Calculated properties

| Crystal | Theory | log₁₀ of the free-hole density nh in cm⁻³ | log10 of the number of compensating elementary charges per cm³ | Supersaturation expressed as a chemical potential difference [eV] |
|---|---|---|---|---|
| 4H-SiC grown at T = 2000 °C with anion share 1 and doped with Al to 10^19.3 cm^-3 | HSE06 defect energies in mass action | 18.10 | 15 | -0.647 |